With r2SCAN+rVV10, we obtain for the P21/c monoclinic phase of Hf$_{0.75}$Zr$_{0.25}$O$_2$ with La dopants at 6.25% of cation sites and charge-neutralizing O vacancies at 1.56% of sites (unstressed, disorder represented by a single Hf$_{23}$Zr$_7$La$_2$O$_{63}$ quasirandom cell) a mass density of 8.954 g/cm3 and an effective polar vibrational mode frequency of 333 cm^-1.

With r2SCAN molecular dynamics, we obtain for one impact of a neutral 15 eV Ar atom on dimerized Si(100) (2×1) with a single Br chemisorbed on every dimer atom (incident along the normal, aimed at a point 0.1 Å from the middle of the widest gap between the top atoms, on a line that passes 1.90 Å from Si 1.2 Å below the top and 0.15 Å from Si 2.5 Å below the top, slab at 0 K, depths below the host's highest atom, negative above it) (remark: one trajectory, not a mean) a depth of the projectile at t = 661.5 fs of -3.71 Å.

With r2SCAN, we obtain for an O atom (bonded to 2 In and 2 Zn; 3.59 Å from the defect) (the lower in coupling of 2 such) at interstitial H (charge +1; as a hydroxyl; nearest metals Zn at 2.6 Å, In at 2.8 Å, Zn at 2.8 Å, In at 2.9 Å and Ga at 3.0 Å) in a-InGaZnO (In:Ga:Zn = 5:1:3) (remark: such values missed their lab check; a learned potential made the glass; includes a lasting rearrangement of the glass; the sign means little, as η is near 1) a ¹⁷O C_Q of -1.63 MHz and an asymmetry parameter of the nuclear quadrupole interaction of 0.92.

With transition-state theory on r2SCAN+rVV10, we obtain for the reaction [C2H3O2]* + Mo(C6H6)2 → [C2H3O2]Mo(C6H6)* + C6H6 at a full inhibitor layer of acetic acid (bound by AcOH + NH2* → C2H3O2* + NH3; 4.3 per nm²), less one molecule per cell, on a-Si$_3$N$_4$ with 4.3 NH$_2$/nm² and 4.3 NH/nm² (lateral cell area 1.16 nm², under 10 Pa of gas) (remark: not checked against measurements; a structure isn't fully relaxed; from a constrained structure, not a true saddle; its edge-sharing tetrahedra may be unusually reactive; one patch of a glass that a learned potential made; the slab has a lower form; the true top may be higher; with estimated vibrations) a log10 of the reaction probability per impingement at T = 250 °C of -4.0.

With CCSD(T)//ωB97X-D3(BJ), we obtain for the gas-phase dissociation MgMeCl → MgMe + Cl (remark: not checked against measurements) a BDE(0 K) of 4.92 eV.

Calculations on the gas-phase dissociative electron attachment e⁻ + Ni(EtCp) → Ni + EtCp⁻ with r2SCAN-D4//ωB97X-D3(BJ) (remark: not checked against measurements; an electronic state is unsure) yield a 0 K thermochemical threshold energy of 1.07 eV.

Calculations on the gas-phase silylation reaction Rh(CH$_2$CHCH$_2$)$_3$ + Si$_2$H$_6$ → Rh(CH$_2$CHCH$_2$)$_2$(SiH$_3$) + SiH$_3$CH$_2$CHCH$_2$ with ωB97M-V//ωB97X-D3(BJ) (remark: not checked against measurements) yield a ΔH$_{rxn}$ at 298 K of -56.8 kJ mol⁻¹, a Gibbs free energy change for the reaction at 100 °C and 1 bar of -68.1 kJ mol⁻¹, a Gibbs free energy change for the reaction at 200 °C and 1 bar of -70.6 kJ mol⁻¹, a Gibbs free energy change for the reaction at 300 °C and 1 bar of -73.0 kJ mol⁻¹ and a Gibbs free energy change for the reaction at 400 °C and 1 bar of -75.2 kJ mol⁻¹.

Calculations on the reaction GeCl4 → GeCl3* + Cl* (opening one of the surface's Si-O bonds) on dried a-SiO$_2$ with strained, exposed Si sites and 1.4 free OH/nm² (lateral cell area 1.45 nm², under 10 Pa of gas) with transition-state theory on HSE06-D3(BJ)//r2SCAN+rVV10 (remark: r2SCAN+rVV10 missed its lab check on sticking probabilities; one patch of a glass that a learned potential made; the slab has a lower form; with estimated vibrations) yield a lg(k/s⁻¹) for the reaction starting from the adsorbed state, 250 °C of 5.9.